First-principles data

compound	symmetry	system	method	remark	ionisation energy [eV]
Ga2I3	P21/c	(100) surface, 12.8 Å film	PBEsol	-	5.62
Mg2BN2Br	C2/c	(010) surface, 9.9 Å film	TASK	-	5.21
BaZnOS	P3m1	(11-20) surface, 8.0 Å film	r2SCAN	-	4.54
Na2KP	-	slab model of the (110) surface, about 8 Å thick (on the ordered crystal's own axes), with Li for the outermost Na	PBEsol+D3(BJ)	-	3.23
ordered CdS0.5Se0.5(010) slab	Pmmn	11.0 Å film	HISS	-	5.76
CoSeBr	C2/m	2D slab, 3 layers	r2SCAN+rVV10	-	5.76
Sn3As2S6	P-3	(10-11) surface, 8.8 Å film	HSE06	-	5.10
Sr2SbSnP(010) slab	P2_1/m	13.2 Å film	optB88-vdW	-	3.95
SrTiN2	-	(100) film, about 10 Å thick	HISS+SOC	-	4.26
ordered In0.8Al0.2As0.4Sb0.6(100) slab	Imm2	8.9 Å film	N12-SX	-	4.77
LaMgNO(100) slab	Pca2_1	8.5 Å film	r2SCAN+D3(BJ)-ATM	-	3.62
Al2Ga3NP4(010) slab	Cm	5.6 Å film	LDA	-	5.72
ordered AlP0.4As0.4Sb0.2(010) slab	Cm	8.0 Å film	HSE12s	-	5.87
In4RbI5(100) slab	I4/m	10.9 Å film	r2SCAN+SOC	-	4.90
SnMgSi2O6	-	neutral oxygen monovacancy (V_O) (next to 1 Mg and 2 Si) in a sheet, 30-atom cell	HSE06	doubtful	3.66
Ag2O3 (silver sesquioxide)	Fdd2	(110)-oriented surface, 12.1 Å film	LDA	-	6.60
SnSrF6(001) slab	Fm-3m	8.7 Å film	LDA	-	9.52
Zn6S5Te	C2	(100) surface, 5.8 Å film	HSE06	-	6.15
SnPbSSe(11-20) slab	R3m	8.4 Å film	MS1	doubtful: the cells may differ in a second way, such as a distortion that only some of them made, so their differences needn't come from the stated change	4.41
HgGeS	P3m1	(11-20) surface, 7.1 Å film	PBEsol	-	5.14
LaLuO3 (lanthanum lutetium oxide)	P3m1	(11-20)-oriented surface, 5.6 Å film	PBEsol	-	3.95
Rb2TeSe2(110) slab	Cmc2_1	19.0 Å film	PBEsol	-	3.99
RbRuF6	-	(11-20) film, about 8 Å thick, with Cl for the outermost F	HISS	-	9.35
Rb2LiCrI6	P-3m1	(10-10) surface, 6.8 Å film	HISS	-	6.25
Cu2ThP2(11-20) slab	P-3m1	4.0 Å film	HSE06	-	3.68
AgLaBaS3(010) slab	P2_1/m	4.2 Å film	PBEsol	-	4.29
ZnSnTe2	-	neutral tellurium monovacancy (V_Te) (next to 3 Sn) in a sheet, 36-atom cell	r2SCAN	doubtful	5.55
In2Ga4Te5Se	Cm	sheet, 1 layer	LDA	doubtful	5.17
ScInCrF6	C2	(100) surface, 5.8 Å film	r2SCAN+rVV10	-	4.61
TiCdNa2O4(100) slab	I-4	10.2 Å film	LDA	-	6.22
ZnRbI3(001) slab	C2/m	17.5 Å film	r2SCAN	-	6.08
LiLuS2	I41/amd	(001) surface, 8.1 Å film	N12	-	4.79